Computed values

Formula & Space group & Theory & Remark & Result \\
\hline
tetragonal YCu$_{2}$Si$_{2}$ & I4/mmm & DFT (LDA) & without LO-TO splitting & highest Γ-point phonon frequency 466 cm^-1 \\
hexagonal V$_{2}$InC & P6$_{3}$/mmc & DFT-PBEsol & - & basal-plane ρ$_{e}$-ph at 300 K 18.82 uOhm cm; c-axis resistivity due to electron-phonon scattering at 300 K 27.74 uOhm cm; dimensionless electron–phonon coupling λ$_{el}$-ph 0.266; mean free path of electrons at 300 K 6.562 nm \\